First-principles data

We ran r2SCAN shifted to the HSE06 gap on Li2AgRhF8 in Cmmm and found that its computed onset above band gap is 0.01 eV, its onset of direct absorption at 10 per μm is 2.89 eV, its direct absorption at 589 nm is 2.1 per μm and its efficiency of an ideal solar cell 0.5 μm thick by direct absorption is 15.8 %.
We ran r2SCAN shifted to the HSE06 gap+SOC on Bi2WO6 in P4_2/mnm and found that its computed onset above band gap is 0.31 eV, its onset of direct absorption at 10 per μm is 2.65 eV, its direct absorption at 589 nm is 0.00 per μm and its efficiency of an ideal solar cell 0.5 μm thick by direct absorption is 12.2 %.